1. LuGaGeO5 in #55: DFT (r2SCAN) magnetic moment 0.00 μB/atom
2. BiGaCl6 in P1: r²SCAN+rVV10 magnetic moment 0.00 μB/atom
3. CsPbF3 in Cm: DFT (PBEsol) magnetic moment 0.00 μB/atom
4. Na3BeF5 in P4/ncc: DFT (r2SCAN) magnetic moment 0.00 μB/atom
5. Sc2Ni2Sn in P4/mbm: DFT (r2SCAN) magnetic moment 0.00 μB/atom
6. Na2Be3O4 (sodium beryllium oxide) in #5: DFT (r2SCAN) magnetic moment 0.00 μB/atom
7. αII-vanadyl phosphate: r²SCAN+rVV10 magnetic moment 0.00 μB/atom
8. YScO3 in R3c: DFT (r2SCAN) magnetic moment 0.00 μB/atom
9. CdGeSiO5 in P21: hybrid DFT (HSE06) magnetic moment 0.00 μB/atom
10. PbY4Ge3O14 in #166: DFT (r2SCAN) magnetic moment 0.00 μB/atom
11. Na7Hf6F31 (sodium hafnium fluoride) in #148: DFT (r2SCAN) magnetic moment 0.00 μB/atom
12. ErPt2B2C in I4/mmm: DFT (r2SCAN) (remark: 4f moments left out) magnetic moment 0.00 μB/atom
13. Hf2Re in I4/mmm: DFT (PBEsol) magnetic moment 0.00 μB/atom
14. intermetallic CaYbSn2 in #123: DFT (r2SCAN) magnetic moment 0.00 μB/atom
15. RbAuI2 (rubidium gold iodide) in #12: r²SCAN+rVV10 magnetic moment 0.00 μB/atom
16. calcium magnesium silicide in #216: DFT (r2SCAN) magnetic moment 0.00 μB/atom
17. In2HfCl6 (indium hafnium chloride) in #225: r²SCAN+rVV10 magnetic moment 0.00 μB/atom
18. SrIrSb in P213: DFT (r2SCAN) magnetic moment 0.00 μB/atom
19. BaBC3N3 in #167: DFT (r2SCAN) magnetic moment 0.00 μB/atom
20. Tl2BaF4 in I4/mmm: DFT (r2SCAN) magnetic moment 0.00 μB/atom
21. LuSF in #129: DFT (r2SCAN) magnetic moment 0.00 μB/atom
22. perovskite potassium zinc fluoride: HSE06+D3 magnetic moment 0.00 μB/atom
23. Ho2InGe2 (holmium indium germanide) in #127: DFT (r2SCAN) (remark: 4f moments left out) magnetic moment 0.00 μB/atom
24. AgCd4P3 (silver cadmium phosphide) in #123: DFT (r2SCAN) magnetic moment 0.00 μB/atom